amorphous In2O3, O atom (bonded to 4 In; 2.85 Å from the defect) at an O vacancy holding one H (charge +1; as H on metal; the missing O was bonded to 4 In; nearest metals In at 2.0 Å, In at 2.4 Å, In at 2.5 Å, In at 2.6 Å and In at 3.4 Å) / HSE06 on r2SCAN geometries (remark: such values missed their lab check; a learned potential made the glass) / ¹⁷O C_Q -1.86 MHz
amorphous Ga-Zn oxide (Ga:Zn = 5:1), O atom (bonded to 3 Ga at 1.91 to 2.05 Å), defect-free, quenched sample 4 / r2SCAN (remark: such values missed their lab check; a learned potential made the glass) / ¹⁷O C_Q 4.52 MHz / η (EFG) 0.30
amorphous InGaO_x (In/Ga = 2/1), O atom (bonded to 1 In and 3 Ga; to 1 In and 2 Ga without the defect; 2.85 Å from the defect) at interstitial H (charge -1; as H on metal; nearest metals Ga at 1.5 Å, In at 2.5 Å, Ga at 2.6 Å, Ga at 3.1 Å and In at 3.4 Å) / LAK on r2SCAN geometries (remark: such values missed their lab check; a learned potential made the glass; usually not the lowest form at this charge; includes a lasting rearrangement of the glass) / ¹⁷O C_Q 3.68 MHz
amorphous InZnO_x (In/Zn = 2/1), O atom (bonded to 4 In; 2.71 Å from the defect) at an O vacancy holding two H (charge 0; as two H on metals; the missing O was bonded to 4 In; nearest metals In at 2.1 Å, In at 2.3 Å, In at 2.4 Å, In at 2.8 Å and Zn at 3.7 Å) / LAK on r2SCAN geometries (remark: such values missed their lab check; a learned potential made the glass) / ¹⁷O C_Q -1.95 MHz
amorphous Ga-Zn oxide (Ga:Zn = 2:1), O atom (bonded to 1 Ga and 2 Zn; 2.53 Å from the defect) at an O vacancy with one H 2.5 Å away (charge -1; as H on metal; the missing O was bonded to 2 Ga and 2 Zn; the metals nearest to the vacant site are Zn at 1.6 Å, Ga at 2.1 Å, Ga at 2.2 Å, Zn at 2.4 Å and Ga at 3.6 Å) / r2SCAN (remark: such values missed their lab check; a learned potential made the glass; metals trap two of the electrons) / ¹⁷O C_Q 5.23 MHz / η (EFG) 0.85
amorphous oxide with a metal composition of In:Ga:Zn = 2:3:1, O atom (bonded to 2 In and 1 Ga; to 3 In and 1 Ga without the defect; 2.51 Å from the defect) at interstitial H (charge -1; as a hydroxyl; nearest metals Ga at 2.4 Å, Ga at 2.5 Å, In at 2.6 Å, Ga at 2.7 Å and In at 2.9 Å) / LAK on r2SCAN geometries (remark: such values missed their lab check; a learned potential made the glass; it may ionize in a larger cell; metals trap two of the electrons, and in HSE06 such forms are almost never as stable as charge +1) / ¹⁷O C_Q 4.95 MHz
amorphous In-Ga-Zn oxide (In:Ga:Zn = 1:2:1), O atom (bonded to 1 In and 2 Ga at 1.84 to 2.06 Å), defect-free, quenched sample 8 / HSE06 on r2SCAN geometries (remark: such values missed their lab check; a learned potential made the glass) / ¹⁷O C_Q 5.29 MHz
am-InGaZnO4, O atom (bonded to 1 Ga and 2 Zn; 3.14 Å from the defect) at an O vacancy with one H 2.2 Å away (charge -1; as H on metal; the missing O was bonded to 1 Ga and 2 Zn; the metals nearest to the vacant site are Zn at 1.6 Å, Ga at 1.7 Å, Zn at 1.7 Å, Zn at 2.7 Å and Zn at 3.3 Å) / LAK on r2SCAN geometries (remark: such values missed their lab check; a learned potential made the glass; it may ionize in a larger cell; metals trap two of the electrons, and in HSE06 such forms are almost never as stable as charge +1) / ¹⁷O C_Q 3.86 MHz
amorphous InZnO_x (In/Zn = 1/2), O atom (bonded to 4 Zn at 1.94 to 1.99 Å), no defects, quench #5 / r2SCAN (remark: such values missed their lab check; a learned potential made the glass) / ¹⁷O C_Q 1.68 MHz / η (EFG) 0.44
amorphous In-Ga oxide (In:Ga = 1:5), O atom (bonded to 3 Ga; 2.84 Å from the defect) at an O vacancy holding one H (charge +1; as H on metal; the missing O was bonded to 1 In and 2 Ga; nearest metals Ga at 1.9 Å, Ga at 2.1 Å, In at 2.2 Å, Ga at 3.6 Å and Ga at 3.6 Å) / HSE06 on r2SCAN geometries (remark: such values missed their lab check; a learned potential made the glass) / ¹⁷O C_Q 6.82 MHz
amorphous oxide with a metal composition of In:Ga:Zn = 3:1:1, O atom (bonded to 4 In; 3.67 Å from the defect) at interstitial H (charge +1; as a hydroxyl; nearest metals Ga at 2.4 Å, In at 2.6 Å, Ga at 2.6 Å, In at 2.9 Å and In at 2.9 Å) / HSE06 on r2SCAN geometries (remark: such values missed their lab check; a learned potential made the glass) / ¹⁷O C_Q 2.23 MHz
amorphous InZnO_x (In/Zn = 1/5), O atom (bonded to 2 In and 2 Zn; 2.87 Å from the defect) at an O vacancy holding two H (charge 0; as two H on metals; the missing O was bonded to 2 In and 2 Zn; nearest metals Zn at 2.1 Å, Zn at 2.1 Å, In at 2.2 Å, In at 2.8 Å and Zn at 3.2 Å) / HSE06 on r2SCAN geometries (remark: such values missed their lab check; a learned potential made the glass) / ¹⁷O C_Q 2.76 MHz